Ag2 Al2 Ba2 Ga3 Sn1 in C2
functional: BEEF-vdW
electronic DOS in a window of about ±0.4 eV centered on the Fermi energy: 0.404 states/eV per atom